DFT results

MnO5Y2 (space group C2/m), temperature: 300
functional: Boltzmann equation in r2SCAN
remark: without scattering by spins
average κL at 300 K (BTE, r2SCAN): 16.29 W m-1 K-1
lowest directional κL at 300 K (r2SCAN): 12.3 W m-1 K-1
κL,max/κL,min at 300 K (r2SCAN, BTE): 1.51